r²SCAN ΔSCF on r²SCAN+rVV10 geometries gives a Ti atom (in C6H14O2Ti; bonded to 2 O, and to 3 O of the surface) of the adsorbed product of the step O-H* + O-Ti(OiPr)3* → (O)2Ti(OiPr)2* + iPrOH (earlier: Ti(OiPr)4 binds at O-H and loses OiPr as iPrOH) on hydroxylated m-HfO2(-111) slab with 2.3 singly coordinated and 2.3 bridge-bonded OH groups per nm² of surface (surface concentration Γ = 0.76 nm⁻²) (remark: not checked against measurements; the product may have lower forms; less sure for a transition metal in a compound) a core-level Ti 2p3/2 binding-energy shift (relative to Ti bonded to 4 O in gaseous Ti(OiPr)4) of -0.11 eV, an initial-state part of the Ti 2p3/2 shift (relative to Ti bonded to 4 O in gaseous Ti(OiPr)4) of 1.02 eV and a final-state (screening) part of the Ti 2p3/2 shift (relative to Ti bonded to 4 O in gaseous Ti(OiPr)4) of -1.13 eV.